## TiNbB2 (Amm2)
DFT-PBE results
D(E) averaged from about 0.2 eV below to about 0.2 eV above EF: 0.409 states/eV per atom
⟨vF⟩: 4.317 10⁵ m/s

## Al3Cu2Ni (P-3m1, No. 164), (10-10) facet, film 3.6 angstroms in thickness
optB86b-vdW results
D(E) averaged from about 0.2 eV below to about 0.2 eV above EF: 0.497 states/eV per atom

## Mg2PtAg (P4/mmm)
DFT-PBEsol results
D(E) averaged from about 0.2 eV below to about 0.2 eV above EF: 0.359 states/eV per atom
⟨vF⟩: 7.751 10⁵ m/s
modulus of rigidity (Hill average): 25.54 GPa
VRH Young's modulus: 70.22 GPa
C11: 101.6 GPa
C12: 91.54 GPa

## NiPd (R-3m, No. 166)
PW91 results
D(E) averaged from about 0.2 eV below to about 0.2 eV above EF: 1.587 states/eV per atom
⟨vF⟩: 2.894 10⁵ m/s
spin polarization near the Fermi level: -75.50 %
largest atomic spin magnetic moment: 0.785 μ_B

## WTe2 (Pmn2_1, No. 31), two-dimensional crystal, layer number N = 1
DFT (r2SCAN) results
D(E) averaged from about 0.2 eV below to about 0.2 eV above EF: 0.132 states/eV per atom

## Fe2RbAs2 (I4/mmm, No. 139), (101) facet, film 7.2 angstroms in thickness
DFT-PBEsol results
D(E) averaged from about 0.2 eV below to about 0.2 eV above EF: 0.822 states/eV per atom
spin polarization near the Fermi level: -50.94 %
largest atomic spin magnetic moment: 2.174 μ_B

## Pt2GeSi (Pmc2_1, No. 26), (010) facet, film 6.0 angstroms in thickness
DFT-PBEsol results
remark: doubtful
D(E) averaged from about 0.2 eV below to about 0.2 eV above EF: 0.542 states/eV per atom

## C54 TiSi2 (Fddd)
DFT (r2SCAN) results
D(E) averaged from about 0.2 eV below to about 0.2 eV above EF: 0.338 states/eV per atom

## MgPt2Al, (001) film, about 10 Å thick (on the ordered crystal's own axes), with Cd for the outermost Mg
LDA+SOC results
remark: doubtful
D(E) averaged from about 0.2 eV below to about 0.2 eV above EF: 0.404 states/eV per atom

## CdAg2Li (P4/mmm, No. 123), (110) facet, film 9.1 angstroms in thickness
DFT-PBE results
D(E) averaged from about 0.2 eV below to about 0.2 eV above EF: 0.388 states/eV per atom

## Pt2Mo-type Ni2V (Immm, No. 71)
DFT (LDA) results
D(E) averaged from about 0.2 eV below to about 0.2 eV above EF: 0.844 states/eV per atom
⟨vF⟩: 3.533 10⁵ m/s

## Ni2TlS2 (I4/mmm), (101) surface, 3.6 Å film
DFT (LDA) results
D(E) averaged from about 0.2 eV below to about 0.2 eV above EF: 0.632 states/eV per atom

## 1T-PdTe2, (11-20) facet, film 8.1 angstroms in thickness
DFT-PBEsol results
remark: doubtful
D(E) averaged from about 0.2 eV below to about 0.2 eV above EF: 0.547 states/eV per atom

## MnSe2, (001) surface slab, ≈9 Å thick, Se → Te substitution at the outermost Se sites
DFT-PBEsol results
D(E) averaged from about 0.2 eV below to about 0.2 eV above EF: 0.646 states/eV per atom
spin polarization near the Fermi level: -27.93 %
largest atomic spin magnetic moment: 3.384 μ_B

## rock-salt BiY, (001) facet, film 15.8 angstroms in thickness
revPBE results
D(E) averaged from about 0.2 eV below to about 0.2 eV above EF: 0.139 states/eV per atom

## CoNiGe2 (Pmc21), (010) surface, 5.9 Å film
DFT (LDA) results
D(E) averaged from about 0.2 eV below to about 0.2 eV above EF: 0.477 states/eV per atom